{"formula": "OH-terminated amorphous SiO2 (4.1 OH nm⁻²)", "case": "MoF6 adsorbed on a full inhibitor layer of ethanol (bound by EtOH + OH* → C2H5O* + H2O; 3.4 per nm²), less one molecule per cell,, 1.45 nm² cell", "xc": "r²SCAN+rVV10", "remark": "one patch of a glass that a learned potential made; the slab has a lower form", "shortest distance from the molecule's F to the surface's Si [Å]": 3.29, "height of the precursor's Mo above the undisturbed layer's top heavy atom [Å]": 1.4, "net Bader charge of the adsorbed molecule [e]": -0.04}